First-principles data

rhombohedral TiMn2B6 (titanium manganese boride) (No. 166)
functional: DFT-PBE
lattice parameter along the a axis: 5.186 angstrom
c-axis lattice parameter: 9.205 angstrom